First-principles data

At the DFT-r2SCAN level, HfCuGeAs [P4/nmm, tetragonal] shows a d$_{NN}$(Cu–As) of 2.51 Å, a Ge–Ge nearest-neighbor distance of 2.61 Å and a d$_{NN}$(Hf–As) of 2.77 Å.
According to DFT-r2SCAN, NbMnSn4 [P6222] has a d$_{NN}$(Nb–Mn) of 2.85 Å and a d$_{NN}$(Nb–Sn) of 2.85 Å.
At the DFT-r2SCAN level, Fr2Mg3F8 [C2/m] shows a d$_{NN}$(Mg–F) of 1.97 Å and a d$_{NN}$(Fr–F) of 2.87 Å.
According to DFT-r2SCAN, NaLiMgGe [F-43m, cubic] has a d$_{NN}$(Li–Ge) of 2.88 Å, a d$_{NN}$(Na–Li) of 2.88 Å and a d$_{NN}$(Na–Mg) of 2.88 Å.
According to r2SCAN+rVV10, Y$_3$ZnTe [C2/m, monoclinic] has a Zn–Zn nearest-neighbor distance of 2.57 Å, a d$_{NN}$(Y–Zn) of 2.98 Å, an Y–Y nearest-neighbor distance of 3.04 Å and a d$_{NN}$(Y–Te) of 3.08 Å.
At the DFT-r2SCAN level, Ba$_3$ScRu$_2$O$_9$ [P-3m1, trigonal] shows a d$_{NN}$(Ru–O) of 1.95 Å, a d$_{NN}$(Sc–O) of 2.10 Å and a d$_{NN}$(Ba–O) of 2.85 Å.
At the DFT-r2SCAN level, ZrRhPdZn [F-43m, cubic] shows a d$_{NN}$(Rh–Zn) of 2.74 Å and a d$_{NN}$(Zr–Pd) of 2.74 Å.
According to r2SCAN+rVV10, La6Sb2PTe3 [C2/m] has a d$_{NN}$(La–P) of 2.98 Å, a d$_{NN}$(La–Sb) of 3.18 Å and a d$_{NN}$(La–Te) of 3.23 Å.
At the DFT-r2SCAN level, Ba$_2$AuSn [P2$_1$/m, monoclinic] shows a d$_{NN}$(Au–Sn) of 2.92 Å and a d$_{NN}$(Ba–Au) of 3.43 Å.
According to r2SCAN+U+rVV10, TlBaFe2Cl8 [C2/m] has a d$_{NN}$(Fe–Cl) of 2.22 Å, a d$_{NN}$(Ba–Cl) of 3.11 Å and a d$_{NN}$(Tl–Cl) of 3.21 Å.
According to DFT-r2SCAN, CoRhPt6 [P4/mmm] has a d$_{NN}$(Co–Pt) of 2.73 Å, a Pt–Pt nearest-neighbor distance of 2.73 Å and a d$_{NN}$(Rh–Pt) of 2.75 Å.
At the DFT-r2SCAN level, Ba$_2$RhZn$_4$ [I4/mmm, tetragonal] shows a d$_{NN}$(Rh–Zn) of 2.37 Å and a d$_{NN}$(Ba–Zn) of 3.44 Å.
At the DFT-r2SCAN level, In$_4$Ga$_3$Sn [Pc, monoclinic] shows a Ga–Ga nearest-neighbor distance of 2.62 Å, a d$_{NN}$(In–Ga) of 2.85 Å and a d$_{NN}$(Ga–Sn) of 2.94 Å.
At the r2SCAN+rVV10 level, Ag2PbHgCl6 [R3] shows a d$_{NN}$(Hg–Cl) of 2.63 Å, a d$_{NN}$(Ag–Cl) of 2.65 Å and a d$_{NN}$(Pb–Cl) of 2.83 Å.
At the r2SCAN+U level, Li$_4$Cr$_3$Ti$_5$O$_{16}$ [Cm, monoclinic] shows a d$_{NN}$(Li–O) of 1.75 Å, a d$_{NN}$(Ti–O) of 1.92 Å and a d$_{NN}$(Cr–O) of 1.93 Å.
According to DFT-r2SCAN, CuFe$_3$Cr$_8$S$_{16}$ [R3m, rhombohedral] has a d$_{NN}$(Fe–S) of 2.28 Å, a d$_{NN}$(Cu–S) of 2.29 Å and a d$_{NN}$(Cr–S) of 2.38 Å.
According to DFT-r2SCAN, Y$_2$CuAl [Amm2, orthorhombic] has a d$_{NN}$(Cu–Al) of 2.63 Å, a d$_{NN}$(Y–Al) of 3.04 Å and a d$_{NN}$(Y–Cu) of 3.04 Å.
At the r2SCAN+U level, CsSrNpCl$_6$ [P-31c, trigonal] shows a d$_{NN}$(Np–Cl) of 2.77 Å, a d$_{NN}$(Sr–Cl) of 2.89 Å and a d$_{NN}$(Cs–Cl) of 3.52 Å.
At the DFT-r2SCAN level, CaRuPdSi$_2$ [I-4m2, tetragonal] shows a d$_{NN}$(Pd–Si) of 2.40 Å, a d$_{NN}$(Ru–Si) of 2.40 Å and a d$_{NN}$(Ca–Si) of 3.16 Å.
According to DFT-r2SCAN, ScTi$_2$SnN [P4/mmm, tetragonal] has a d$_{NN}$(Ti–N) of 2.09 Å, a d$_{NN}$(Sc–N) of 2.26 Å and a d$_{NN}$(Sc–Sn) of 2.95 Å.
According to r2SCAN+rVV10, C$_4$H$_4$ON$_2$S [P-1, triclinic] has a d$_{NN}$(H–N) of 1.03 Å, a d$_{NN}$(C–H) of 1.08 Å, a d$_{NN}$(C–O) of 1.24 Å, a d$_{NN}$(C–N) of 1.35 Å and a d$_{NN}$(C–S) of 1.68 Å.
At the r2SCAN+rVV10 level, Tl$_3$UNp$_2$S$_6$ [C2/m, monoclinic] shows a d$_{NN}$(U–S) of 2.80 Å, a d$_{NN}$(Np–S) of 2.81 Å and a d$_{NN}$(Tl–S) of 3.23 Å.
At the r2SCAN+rVV10 level, CoS [C2/m, monoclinic] shows a d$_{NN}$(Co–S) of 2.18 Å.
At the r2SCAN+rVV10 level, NbNiSe$_2$ [P2$_1$/c, monoclinic] shows a d$_{NN}$(Ni–Se) of 2.37 Å and a d$_{NN}$(Nb–Se) of 2.58 Å.
At the DFT-r2SCAN level, Na$_2$HF [R-3m, rhombohedral] shows a d$_{NN}$(Na–F) of 2.32 Å and a d$_{NN}$(Na–H) of 2.36 Å.
According to r2SCAN+rVV10, V$_2$WS$_6$ [C2/m, monoclinic] has a d$_{NN}$(V–S) of 2.31 Å and a d$_{NN}$(W–S) of 2.41 Å.
According to DFT-r2SCAN, MnCrN2 [P63/mmc] has a d$_{NN}$(Cr–N) of 2.04 Å and a d$_{NN}$(Mn–N) of 2.12 Å.
According to DFT-r2SCAN, Na$_2$C$_2$ [Immm, orthorhombic] has a C–C nearest-neighbor distance of 1.25 Å and a d$_{NN}$(Na–C) of 2.59 Å.
According to r2SCAN+U, In3UI7 [P1] has a d$_{NN}$(U–I) of 3.05 Å and a d$_{NN}$(In–I) of 3.24 Å.
According to r2SCAN+rVV10, Ba$_2$RhAs [P2$_1$/m, monoclinic] has a d$_{NN}$(Rh–As) of 2.52 Å and a d$_{NN}$(Ba–Rh) of 2.97 Å.
At the r2SCAN+rVV10 level, Ag$_2$SbSe$_2$S [Cmc2$_1$, orthorhombic] shows a d$_{NN}$(Sb–S) of 2.41 Å, a d$_{NN}$(Ag–S) of 2.49 Å and a d$_{NN}$(Ag–Se) of 2.58 Å.
According to DFT-r2SCAN, Y$_2$PO [Pmmn, orthorhombic] has a d$_{NN}$(Y–O) of 2.23 Å and a d$_{NN}$(Y–P) of 2.85 Å.